compound, space group, case, theory, remark, result
ordered Sn0.25Si0.75O2, "C2, no. 5", "point defect v_O^0 (site 3 of 4), supercell size: 24 atoms", DFT (r2SCAN), doubtful: the result may have an error that comes from the set-up or the analysis, average outward movement of the atoms coordinating the defect site -0.140 Å
Zr3Ge2SiN8, "Imm2, no. 44", "point defect v_N^0 (next to 1 Ge and 3 Zr), supercell size: 28 atoms", DFT (r2SCAN), -, average outward movement of the atoms coordinating the defect site 0.024 Å; largest displacement of a host atom 0.622 Å
Mn3O4, "I41/a, no. 88", "point defect v_O^0, supercell size: 28 atoms", DFT (r2SCAN), -, average outward movement of the atoms coordinating the defect site -0.049 Å; largest displacement of a host atom 0.353 Å
Ag10In3SnSb2, Pm, "neutral Sb vacancy (next to 5 Ag, 2 In and 2 Sn), 32-atom cell", DFT (r2SCAN), -, average outward movement of the atoms coordinating the defect site -0.118 Å; largest displacement of a host atom 0.209 Å
K3Au3As2, "R-3m, no. 166", "point defect K_Au^0, supercell size: 32 atoms", DFT (r2SCAN), -, average outward movement of the atoms coordinating the defect site 0.479 Å; largest displacement of a host atom 0.507 Å
AgNCO, Cmcm, "neutral N-on-C antisite, 32-atom cell", r2SCAN+D3(BJ), -, average outward movement of the atoms coordinating the defect site -0.559 Å; largest displacement of a host atom 0.764 Å
Cd4Hg3Te7, "P1, no. 1", "point defect Cd_Hg^0 (site 3 of 3), supercell size: 28 atoms", DFT (r2SCAN), -, average outward movement of the atoms coordinating the defect site -0.007 Å; largest displacement of a host atom 0.013 Å
La2PtPd5, Pbam, "neutral La-on-Pd antisite (site 1 of 3), 32-atom cell", DFT (r2SCAN), -, average outward movement of the atoms coordinating the defect site 0.116 Å; largest displacement of a host atom 0.297 Å